Computed values

Q: What does PBEsol on r2SCAN geometries give for the recoil ejection of Br from the surface of H-passivated Si(100)-2×1 (one H on every dimer atom) after H-to-Br exchange at an areal density of 1.7 nm⁻² (T = 0 K, cell area A = 1.18 nm², outward recoil ⊥ surface, outermost Br bound to 1 surface Si) (remark: the same calculation in r2SCAN missed its lab check on differences between elements' cohesive energies)?
A: The energy to remove a neutral Br atom to infinity without relaxation is 3.86 eV.